Calculated properties

DFT-r2SCAN predicts that orthorhombic MgZnSnO₄ (magnesium zinc tin oxide) (Imma, no. 74) has an a-axis length of 6.046 Å, a b of 6.230 Å and a c lattice constant of 8.696 Å.